Calculated properties

At the PBEsol level, CaMnOS in Cmc21 (remark: not the ground state; without LO-TO splitting) shows a highest Γ-point phonon frequency of 530 1/cm.
According to PBEsol, Mg₂HgSe₃ in Cc, No. 9 has a B0 of 48 GPa.
At the r2SCAN level, the (112̄0) surface of FePt₂Au in R3̄m, No. 166 (5.5 Å thick film) shows a surface energy σ of 1.80 J m-2.
According to PET-MAD-S 1.6 (machine-learned potential), Ca₄N₂BrI in R3̄m, No. 166 has a B0 of 55 GPa.
At the r2SCAN+rVV10 level, PdGeS₂Te in C2/m, No. 12 shows a theoretical density of 5.085 g cm⁻³, a mean NN distance of 2.329 Å, a lattice constant a of 14.74 Å, a b lattice parameter of 3.573 Å, a unit-cell parameter c of 9.661 Å and an interaxial angle β in the conventional cell of 107.8 °.
At the HSE06 level, a neutral P vacancy in SrPt3P in Pm (30-atom cell) shows a D(E) averaged from about 0.4 eV below to about 0.4 eV above EF of 0.301 states/eV per atom.
At the HSE06 level, the (010) surface of InAl₃As₃Sb in Cm, No. 8 (8.3 Å thick film) shows a mean NN distance of 2.489 Å, a distance between the top and bottom atomic planes of the slab of 7.095 Å and a separation of the closest pair of atoms of 2.424 Å.
At the PBEsol level, As substituting for Ir in Nb3Ir in Pm-3n (1 in 8) shows a substitutional energy of 0.27 eV.